We ran TASK on C on O's site with added H near the interface of amorphous HfO2 on amorphous InGa3Zn2O8 (6.8 Å into the amorphous InGa3Zn2O8 from interface 2) (remark: one site in one model; one charge is only metastable; the glass itself may hold the carrier; includes a wider rearrangement of the stack; an unsure charge correction; the same calculation in HSE06 missed its lab check) and found that its (+3/+2) charge transition level above the VBM of amorphous InGa3Zn2O8 is 2.99 eV.
We ran TASK on near-interfacial V_O defect with one N atom added, a-Al2O3 on a-InGa3Zn2O8 (within non-crystalline Al2O3, 1.2 Å from interface no. 1) (remark: one site in one model; one charge is only metastable; the glass itself may hold the carrier; the passivant doesn't stay bonded at the defect; includes a wider rearrangement of the stack; an unsure charge correction; the same calculation in HSE06 missed its lab check) and found that its (+5/+4) charge transition level above the VBM of amorphous InGa3Zn2O8 is -0.23 eV.